First-principles data

SevenNet-0 (machine-learned potential) run on SnSi3O8 [C2] finished: lowest optical-branch frequency at the BZ center (negative for an imaginary mode) = 67.19 cm-1